Calculated properties

Calculations on monoclinic Sn3Zn2SeSTe3 (Cm) with optB88-vdW yield a calculated E$_{gap}$ of 0.48 eV.
With MS2, we obtain for Al$_{4}$NP$_{3}$ (Amm2, #38) (at a pressure of 12 GPa) a calculated E$_{gap}$ of 0.00 eV.
Calculations on sodium metaborate (Cc, #9) with DFT-r2SCAN yield a calculated E$_{gap}$ of 4.79 eV.
Calculations on Ti4Ta4CrMo (P-1) (-3.6% biaxial strain in the (001) plane, other dimensions held) with DFT-HSE06 yield a calculated E$_{gap}$ of 0.00 eV.